DFT results

ωB97X-D3(BJ) run on gaseous Hf(SH)4, name: tetrakis(sulfanyl)hafnium finished: center–ligand internuclear distance R(Hf–S) = 2.412 angstrom, smallest ∠(S–Hf–S) = 109 degrees, largest S–Hf–S bond angle = 110 degrees